DFT results

Task: estimate the r²SCAN result for Cu on In's site near the interface of amorphous Al2O3 on bixbyite In2O3(001) (3.7 Å into the bixbyite In2O3 from interface 1) (remark: one site in one model; the same calculation in HSE06 missed its lab check).
Answer: transition level above valence band of bixbyite In2O3 (0/-1) 1.34 eV